First-principles data

crystal  space group  method  remark  mixing enthalpy with respect to I4̄ Ag₂InBS₄ and I4̄ Au₂InBS₄ [meV atom⁻¹]
AgAuInBS4  I-4  DFT-r2SCAN  doubtful: the cell and its end members may not have kept one structure  -2.685